First-principles data

* LaNi2In (R-3m), (11-20) surface, 11.1 Å film: SCAN+rVV10 work function 3.7 eV